When MgZr₃NiIr₂Al₂ [Amm2, #38] is calculated with r2SCAN, the shear modulus is 58.1 GPa, the Young's modulus is 154 GPa, the Poisson ratio is 0.33, the density is 8.51 g/cm³, the hydrostatic bulk modulus is 148 GPa and the universal anisotropy index is 1.4. We ran r2SCAN on LaRh₃In₂ [P6/mmm, #191] and found that its shear modulus is 54.2 GPa, its Young's modulus is 142 GPa, its Poisson ratio is 0.31, its density is 9.05 g/cm³, its hydrostatic bulk modulus is 124 GPa and its universal anisotropy index is 0.04. When VFe₂Pt [P4/mmm, #123] is calculated with r2SCAN, the shear modulus is 95.9 GPa, the Young's modulus is 245 GPa, the Poisson ratio is 0.28, the density is 11.3 g/cm³, the hydrostatic bulk modulus is 182 GPa and the universal anisotropy index is 1.0. When CaPdIn6 [P4/mmm] is calculated with r2SCAN, the shear modulus is 18.4 GPa, the Young's modulus is 49.7 GPa, the Poisson ratio is 0.35, the density is 6.86 g/cm³, the hydrostatic bulk modulus is 54.5 GPa and the universal anisotropy index is 0.46. We ran r2SCAN+U on NiFe(BO₃)₂ [R-3, #148] and found that its shear modulus is 82.8 GPa, its Young's modulus is 213 GPa, its Poisson ratio is 0.29, its density is 4.38 g/cm³, its hydrostatic bulk modulus is 159 GPa and its universal anisotropy index is 0.49. When La₂ScInO₆ [P2₁/c, #14] is calculated with r2SCAN, the shear modulus is 73.9 GPa, the Young's modulus is 193 GPa, the Poisson ratio is 0.30, the density is 6.47 g/cm³, the hydrostatic bulk modulus is 163 GPa and the universal anisotropy index is 0.06. We ran r2SCAN on ZrTi₃Ru₄ [Pmmm, #47] and found that its shear modulus is 107 GPa, its Young's modulus is 276 GPa, its Poisson ratio is 0.29, its density is 8.75 g/cm³, its hydrostatic bulk modulus is 216 GPa and its universal anisotropy index is 0.39. We ran r2SCAN on LaAg₂O₄ [C2/c, #15] and found that its shear modulus is 42.8 GPa, its Young's modulus is 116 GPa, its Poisson ratio is 0.36, its density is 7.20 g/cm³, its hydrostatic bulk modulus is 130 GPa and its universal anisotropy index is 0.80. When SrZnZr2N4 [Cmcm] is calculated with r2SCAN, the shear modulus is 102 GPa, the Young's modulus is 253 GPa, the Poisson ratio is 0.25, the density is 6.13 g/cm³, the hydrostatic bulk modulus is 166 GPa and the universal anisotropy index is 0.33. We ran r2SCAN+U on MnHfSnO₆ [P4₂nm, #102] and found that its shear modulus is 108 GPa, its Young's modulus is 280 GPa, its Poisson ratio is 0.29, its density is 7.32 g/cm³, its hydrostatic bulk modulus is 218 GPa and its universal anisotropy index is 1.5. When KMo3O6(PO4)2 [P21/m] is calculated with r2SCAN+U, the shear modulus is 24.5 GPa, the Young's modulus is 62.0 GPa, the Poisson ratio is 0.27, the density is 3.68 g/cm³, the hydrostatic bulk modulus is 31.0 GPa and the universal anisotropy index is 5.4. When PtGaO2 [R-3m] is calculated with r2SCAN, the shear modulus is 95.2 GPa, the Young's modulus is 250 GPa, the Poisson ratio is 0.31, the density is 11 g/cm³, the hydrostatic bulk modulus is 212 GPa and the universal anisotropy index is 1.4.